Simulation summary

[r²SCAN+rVV10] EtOH adsorbed on Si(110), with one H on each top Si atom, non-dissociative adsorption, θ = 0.80 nm⁻²: nearest nonbonded approach of adsorbate O to surface Si = 3.31 Å